Simulation summary

RPBE//r²SCAN+rVV10 predicts that the reaction Ge-H* + WF6 → Ge-WF5* + HF (ligand exchange on a hydrogen-ended surface) on Ge(100)-(2×1), with one H on each dimer atom (1.28 nm² cell) (remark: not checked against measurements) has a pre-reaction adsorption energy, negative when bound of 0.20 eV, a reaction energy from separated reactants to separated products of 1.29 eV, a reaction energy excluding product desorption (separated reactants to adsorbed products) of 1.43 eV and a product desorption energy of -0.14 eV.
HSE06-D3(BJ)//r²SCAN+rVV10 with a ωB97M-V cluster correction gives the reaction O-WCl4* + AlMe3 → O-WMeCl3* + AlMe2Cl (ligand swap with a co-reactant; following O-H* + WCl5 → O-WCl4* + HCl; the grafted W is bonded to one O and one OH of the surface) on α-cristobalite SiO2(101) with 4.9 single Si-OH groups per nm² (slab model with a 1.63 nm² lateral cell) (remark: not checked against measurements) a pre-reaction adsorption energy, negative when bound of -1.13 eV, a reaction energy from separated reactants to separated products of -0.74 eV, a reaction energy excluding product desorption (separated reactants to adsorbed products) of -2.11 eV and a product desorption energy of 1.37 eV.
RPBE//r²SCAN+rVV10 predicts that the reaction AlCl3(g) → AlCl2* + Cl* (dissociative adsorption; AlCl2 goes to the N atom and Cl to the Ga atom) at two top atoms that surface each other across a trough (bare Ga and bare N) on clean GaN(10-10) surface (slab model with a 1.32 nm² lateral cell) (remark: not checked against measurements) has a pre-reaction adsorption energy, negative when bound of -2.00 eV and an E_rxn (product vs. separated reactants) of -1.90 eV.
HSE06-D3(BJ)//r²SCAN+rVV10 predicts that the ligand transfer F* + Si(CH3)4 → CH3* + SiF(CH3)3, which hands CH3 to a top Hf atom (originally bonded to 5 F and 1 O) on amorphous HfO2 with 6.7×10¹⁴ F atoms/cm² (periodic surface cell, 1.19 nm² in area) (remark: not checked against measurements; one patch of a glass that a learned potential made; the surface is metastable, as it has a lower form) has a binding energy of the reactant on the surface before reaction (negative if bound) of -0.83 eV, a reaction energy from the separated reactants to the separated products of 0.64 eV, an E(adsorbed products) − E(separated reactants) of 0.21 eV and an E_des of the gaseous product of 0.44 eV.
rev-vdW-DF2//r²SCAN+rVV10 gives the reaction Si-H* + SiMe3(NEt2) → Si-SiMe3* + HNEt2 (ligand exchange on a hydrogen-ended surface) on dimerized Si(100)-(2×1), θ(H) = 1 ML, one H on every dimer atom (slab model with a 1.18 nm² lateral cell) (remark: not checked against measurements) a pre-reaction adsorption energy, negative when bound of -0.56 eV, a reaction energy from separated reactants to separated products of -0.01 eV, a reaction energy excluding product desorption (separated reactants to adsorbed products) of -0.33 eV and a product desorption energy of 0.33 eV.
RPBE//r²SCAN+rVV10 gives the ligand transfer F* + SiCl4 → Cl* + SiFCl3, which hands Cl to a top Si atom (originally bonded to 3 N and 1 F) on β-Si3N4(0001) with 6.0 F and 6.0 NH per nm² (1.50 nm² cell) (remark: not checked against measurements) a binding energy of the reactant on the surface before reaction (negative if bound) of 0.24 eV, a reaction energy from the separated reactants to the separated products of 0.24 eV, an E(adsorbed products) − E(separated reactants) of 0.59 eV and an E_des of the gaseous product of -0.35 eV.
rev-vdW-DF2//r²SCAN+rVV10 predicts that the reaction OH* + MeSO3H → O3SMe* + H2O (surface group's replacement) on monoclinic ZrO2(-111) ALD starting surface with 4.5 bridging hydroxyls (OH) per nm² (slab model with a 1.33 nm² lateral cell) (remark: not checked against measurements) has a pre-reaction adsorption energy, negative when bound of -1.13 eV.
r²SCAN+rVV10 predicts that the reaction AsH3(g) → AsH2* + H* (dissociative adsorption) at the two atoms of one dimer (bare As and bare As) on clean GaAs(001)-c(4×4)β surface (mid-block dimer, 1.28 nm² periodic cell) (remark: not checked against measurements) has a pre-reaction adsorption energy, negative when bound of -0.27 eV.
RPBE//r²SCAN+rVV10 gives the reaction GeH2(g) + Cl* → GeH2Cl* (insertion in a surface bond) at a surface Ge atom next to Ge on (2×1) phase of Cl-covered Si(001) (slab model with a 2.36 nm² lateral cell) (remark: not checked against measurements) a pre-reaction adsorption energy, negative when bound of 0.19 eV and an E_rxn (product vs. separated reactants) of -1.60 eV.
HSE06-D3(BJ)//r²SCAN+rVV10 predicts that the etch step *TiCl + HCl(g) → *TiCl-Cl + H (on 1 O) (HCl splitting its H-Cl bond; once the site has reacted with 1 HCl) on bare anatase TiO2(101) (1.16 nm² cell) (remark: not checked against measurements) has a binding energy of the reactant on the surface before reaction (negative if bound) of -0.73 eV.
RPBE//r²SCAN+rVV10 gives the ligand transfer F* + Sn(acac)2 → acac* + SnF(acac), which hands acac to a top Al atom (originally bonded to 2 O and 2 F) on amorphous Al2O3 with 7.2 F per nm² (1.11 nm² cell) (remark: not checked against measurements; one patch of a glass that a learned potential made; the surface is metastable, as it has a lower form) a binding energy of the reactant on the surface before reaction (negative if bound) of -0.28 eV, a reaction energy from the separated reactants to the separated products of -0.51 eV, an E(adsorbed products) − E(separated reactants) of 0.00 eV, an E_des of the gaseous product of -0.51 eV and a reaction energy with the surface in its lowest-energy configuration found, separated reactants to separated products of -0.37 eV.
RPBE//r²SCAN+rVV10 gives the reaction CH4(g) + H* → CH3* + H2(g) (exchange with a surface group; the two bonds swap partners) at a surface Si atom on H-covered (0001) surface of 4H-SiC (slab model with a 0.98 nm² lateral cell) (remark: not checked against measurements) a pre-reaction adsorption energy, negative when bound of 0.03 eV, a reaction energy from separated reactants to separated products of 0.52 eV, a reaction energy excluding product desorption (separated reactants to adsorbed products) of 0.52 eV and a product desorption energy of 0.00 eV.